Computed values

Within r²SCAN, H-type La2Si2O7 is found to have an electronic dielectric constant of 3.39, an ionic permittivity of 10.8, a real part of the refractive index of 1.84, a Δn of 0.035, a reflectivity below the band gap of 0.088 and an electronic contribution to the polarizability of 15.8 Å³ per formula unit. When La2Si2O7 (phase not stated) is measured, the refractive index is 1.762 (at 589 nm, greatest principal value).

Mg2B2O5 (P-1) was studied in r²SCAN, where its electronic dielectric constant equals 2.69, its ionic permittivity equals 4.00, its real part of the refractive index equals 1.64, its Δn equals 0.077, its reflectivity below the band gap equals 0.059 and its electronic contribution to the polarizability equals 7.33 Å³ per formula unit. In the lab, Mg2B2O5 (suanite, P21/c) shows a refractive index of 1.639 (at 589 nm, biaxial crystal).

In3Ta3O6(BO3)2 (P-62m) was studied in r²SCAN (remark: has imaginary modes), where its electronic dielectric constant equals 5.37, its real part of the refractive index equals 2.32, its Δn equals 0.054, its reflectivity below the band gap equals 0.158, its electronic contribution to the polarizability equals 37.9 Å³ per formula unit and its maximum polar LO phonon wavenumber equals 1333 cm-1.

strontium calcium tin telluride (SrCa2SnTe4) (P2/m) was studied in r²SCAN and r²SCAN+rVV10, where its electronic dielectric constant equals 7.86, its ionic permittivity equals 17.1, its real part of the refractive index equals 2.80, its Δn equals 0.124, its reflectivity below the band gap equals 0.225 and its electronic contribution to the polarizability equals 44.4 Å³ per formula unit.

cesium strontium vanadium oxide (Cs2SrV4O12) (P4/mmm) was studied in r²SCAN, where its electronic dielectric constant equals 3.10, its ionic permittivity equals 4.43, its real part of the refractive index equals 1.76, its Δn equals 0.032, its reflectivity below the band gap equals 0.076 and its electronic contribution to the polarizability equals 34.6 Å³ per formula unit.

Within r²SCAN and HSE06, silver copper fluoride (Ag5CuF8) (I-4) is found to have an electronic dielectric constant of 4.02, an ionic permittivity of 11.8, a real part of the refractive index of 2.01, a Δn of 0.324, a reflectivity below the band gap of 0.112 and an electronic contribution to the polarizability of 21.9 Å³ per formula unit.

tetragonal SrZrO3 (I4/mcm) was studied in HSE06, where its electronic dielectric constant equals 4.02, its real part of the refractive index equals 2.01, its Δn equals 0.026, its reflectivity below the band gap equals 0.112 and its electronic contribution to the polarizability equals 8.34 Å³ per formula unit.

Within r²SCAN, LiCa3SbO6 (R-3c) is found to have an electronic dielectric constant of 3.41, an ionic permittivity of 12.1, a real part of the refractive index of 1.85, a Δn of 0.016, a reflectivity below the band gap of 0.089 and an electronic contribution to the polarizability of 14.7 Å³ per formula unit.

Within r²SCAN, jadeite (NaAlSi2O6) (C2/c) is found to have an electronic dielectric constant of 2.73, an ionic permittivity of 4.34, a real part of the refractive index of 1.65, a Δn of 0.015, a reflectivity below the band gap of 0.060 and an electronic contribution to the polarizability of 8.78 Å³ per formula unit. In the lab, it shows a refractive index of 1.66 (jadeite, polycrystal, at 589 nm) and a size of the birefringence of 0.02 (jadeite, single crystal, at 589 nm).

Y4N2S3 (C2/m) was studied in r²SCAN, where its electronic dielectric constant equals 5.84, its ionic permittivity equals 8.37, its real part of the refractive index equals 2.42, its Δn equals 0.073, its reflectivity below the band gap equals 0.172 and its electronic contribution to the polarizability equals 28.2 Å³ per formula unit.

α-Na2B12H12 was studied in HSE06, where its electronic dielectric constant equals 2.66, its real part of the refractive index equals 1.63, its Δn equals 0.033, its reflectivity below the band gap equals 0.058 and its electronic contribution to the polarizability equals 21.8 Å³ per formula unit.

scheelite-type AgReO4 was studied in r²SCAN, where its electronic dielectric constant equals 4.28, its ionic permittivity equals 3.93, its real part of the refractive index equals 2.07, its Δn equals 0.003, its reflectivity below the band gap equals 0.121 and its electronic contribution to the polarizability equals 10.4 Å³ per formula unit.

zirconium vanadium oxide (Zr9VO20) (P1) was studied in HSE06, where its electronic dielectric constant equals 4.66, its real part of the refractive index equals 2.16, its Δn equals 0.132, its reflectivity below the band gap equals 0.135 and its electronic contribution to the polarizability equals 45.7 Å³ per formula unit.

BaPb2BrF5 (P4/nmm) was studied in HSE06, where its electronic dielectric constant equals 3.40, its real part of the refractive index equals 1.84, its Δn equals 0.082, its reflectivity below the band gap equals 0.088 and its electronic contribution to the polarizability equals 18.3 Å³ per formula unit.

Within HSE06, ZnNi2F6 (P42/mnm) is found to have an electronic dielectric constant of 2.40, a real part of the refractive index of 1.55, a Δn of 0.035, a reflectivity below the band gap of 0.046 and an electronic contribution to the polarizability of 7.70 Å³ per formula unit.

Within HSE06, NH4Ni(HCO2)Cl2 (C2/c) is found to have an electronic dielectric constant of 2.77, a real part of the refractive index of 1.66, a Δn of 0.170, a reflectivity below the band gap of 0.062 and an electronic contribution to the polarizability of 12.0 Å³ per formula unit.